Calculated properties

crystal  symmetry  system  method  remark  result
Rh3GeBi2  Cmc21  (100) slab, 11.6 Å thick layer  DFT-PBEsol  -  work function 4.31 eV
cesium hydride (CsH)  P63/mmc  (10-10) slab, 14.9 Å thick layer  DFT-HSE06  -  slab thickness d between the centres of the outermost atoms 13.48 Å; minimum interatomic distance 3.017 Å
NbWCr2  P4/mmm  Hf substituting for W, 1 in 8  DFT-r2SCAN  -  ΔE_sub 0.48 eV
titanium ruthenium oxide (TiRuO3)  R-3  Ti_Ru^{0} center, 40-atom supercell, referenced to the pure elements  DFT-HSE06  doubtful: it includes the strain energy of another functional's geometry  formation energy -4.10 eV
L12 Pt3Ag  -  (311) slab, 3.6 Å thick layer  DFT-HSE06  doubtful  electronic density of states near the Fermi level (within about 0.2 eV) 0.563 states/eV per atom
Li6S2Se  I4/mmm  (101) slab, 11.9 Å thick layer  vdW-DF  doubtful: it includes the strain energy of another functional's geometry  E_surf 0.57 J/m2
Ge5Si  R32  -  HISS+SOC  -  calculated maximum bandgap in the neighbourhood of the Fermi energy 0.865 eV; calculated gap between the highest occupied and lowest unoccupied levels 0.865 eV
intermetallic V2W  P63/mmc  -  MACE-MPA-0 (machine-learned potential)  -  arithmetic mean of the Voigt and Reuss shear moduli 79.19 GPa; aggregate Young's modulus Y (VRH) 211.1 GPa; elastic stiffness coefficient c11 327.1 GPa; elastic stiffness coefficient c12 155.3 GPa; elastic stiffness coefficient c13 153.0 GPa; elastic stiffness coefficient c33 320.9 GPa
CsHgBrI2  P21/m  (001) slab, 8.2 Å thick layer  GW (G₀W₀@PBEsol)  -  calculated band gap 4.60 eV
intermetallic NbMnIrAl  F-43m  (110) slab, 4.3 Å thick layer  PBEsol+SOC  -  electronic density of states near the Fermi level (within about 0.2 eV) 1.037 states/eV per atom; largest on-site spin moment 2.445 Bohr magnetons; largest orbital moment magnitude on any atom 0.028 Bohr magnetons
manganese palladium telluride (MnPdTe4)  -  film, in (010) orientation,, thickness ≈ 8 Å, indexed as {11-20} in the underlying hexagonal cell, Cd substituted for the outermost Mn  DFT-HSE06  -  net magnetization 0.26 μB/atom
c-BAs  -  (110) slab, 11.8 Å thick layer  PET-OMAD-S (machine-learned potential)  -  E_surf 1.62 J/m2